Task: estimate the optB88-vdW//rev-vdW-DF2 result for the reaction cyclo[C(C(CH2)2)CHCHC(CH3)CHCH]* → cyclo[C(C(CH2)2)CCHC(CH3)CHCH]* + H* on Ru(10-15) (remark: not checked against measurements).
Answer: ΔE_rxn (species adsorbed separately) -0.03 eV

Task: estimate the rev-vdW-DF2 result for CH3N(CH2)CH3* → CH3N(CH2)CH2* + H* on Mo(110) (remark: not checked against measurements).
Answer: ΔE_rxn (species adsorbed separately) -0.50 eV